First-principles data

SrCa5 (C2/m), (100) surface, 6.5 Å film; DFT-PBE; mean distance to the nearest neighbour: 3.786 Å; distance between the film's outermost nuclei: 3.584 Å; shortest distance between two atoms: 3.751 Å
WMoSe4 (tungsten molybdenum selenide) (Pmma), two-dimensional crystal, 1 monolayer; r²SCAN+D3(BJ); mean distance to the nearest neighbour: 2.528 Å; height between the outermost atoms: 3.326 Å; lattice constant a: 3.304 Å; lattice constant b: 5.724 Å